Computed values

orthorhombic Mg2OS [Pmmn] by DFT (r2SCAN) -> rms displacement of O along one axis at 0 K 5.2 pm, rms displacement of O along one axis at room temperature 7.1 pm, rms displacement of Mg along one axis at 0 K 5.5 pm, rms displacement of Mg along one axis at room temperature 8.7 pm, rms displacement of S along one axis at 0 K 5.0 pm, rms displacement of S along one axis at room temperature 7.9 pm
h-YInO3 by DFT (r2SCAN) -> rms displacement of O along one axis at 0 K 5.5 pm, rms displacement of O along one axis at room temperature 7.6 pm, rms displacement of Y along one axis at 0 K 3.5 pm, rms displacement of Y along one axis at room temperature 6.4 pm, rms displacement of In along one axis at 0 K 3.3 pm, rms displacement of In along one axis at room temperature 6.5 pm
alpha-CuGaO2 by DFT (r2SCAN) -> rms displacement of O along one axis at 0 K 4.9 pm, rms displacement of O along one axis at room temperature 6.9 pm, rms displacement of Cu along one axis at 0 K 4.7 pm, rms displacement of Cu along one axis at room temperature 9.9 pm, rms displacement of Ga along one axis at 0 K 3.5 pm, rms displacement of Ga along one axis at room temperature 6.3 pm
Mg3ZnSe4 [P-43m] by DFT (r2SCAN) -> rms displacement of Mg along one axis at 0 K 6.0 pm, rms displacement of Mg along one axis at room temperature 11.8 pm, rms displacement of Zn along one axis at 0 K 5.0 pm, rms displacement of Zn along one axis at room temperature 12.1 pm, rms displacement of Se along one axis at 0 K 4.5 pm, rms displacement of Se along one axis at room temperature 10.8 pm